4H-SiC (P63mc), F on C's site next to N on C's site, in its lowest form at each charge | DD-r²SCAN (remark: the pair may not be bound; not checked against measurements) | relaxation volume at charge +2, Fermi level at the top of the valence band: 1.5 Å^3 | V_rel (q = +2, EF = CBM): 2.5 Å^3 | biaxial strain coefficient of the formation energy ((001) plane, tensile strain positive) in charge state +2, Fermi energy at the valence-band maximum: -50 meV/% | strain sensitivity of the defect formation energy under [100] uniaxial tensile stress, signed minimum over orientations (q = +2, Fermi level at VBM): -91 meV/% | strain coefficient of the formation energy (tension positive) for uniaxial loading along [100] with free lateral relaxation, most positive over orientations, charge +2, Fermi level at EV: 107 meV/%